DFT (r2SCAN) predicts that K5PaS5 in C2/m has a band gap Eg neglecting spin-orbit coupling (r2SCAN) of 2.20 eV.